Al5Mg2 in I4/mmm, No. 139, substitutional silver impurity at the magnesium site, 1 out of 10
functional: GGA-PBEsol
lattice constant a: 2.893 Å
lattice constant c: 29.30 Å
mean distance from the doped site to its 12 nearest neighbours: 2.917 Å
change in volume per atom: -0.909 %

NbZr2N3 in P-3m1, No. 164
functional: GGA-PBEsol
lattice constant a: 3.181 Å
lattice constant c: 7.753 Å
density: 7.759 g/cm³
mean distance to the nearest neighbour: 2.237 Å
shortest distance between two atoms: 2.217 Å

Sn2CGe in P-4m2, Sb substituting for Sn, 1 in 16
functional: r²SCAN
lattice constant a: 3.946 Å
lattice constant c: 5.645 Å
mean distance from the doped site to its 4 nearest neighbours: 2.444 Å
change in volume per atom: 0.434 %

GeSi2N4 in Pm, No. 6, substitutional oxygen impurity at the nitrogen site (site 4 of 8), 1 out of 16
functional: GGA-PBE
lattice constant a: 7.845 Å
lattice constant b: 2.981 Å
lattice constant c: 7.963 Å
mean distance from the doped site to its 3 nearest neighbours: 1.874 Å
change in volume per atom: 1.880 %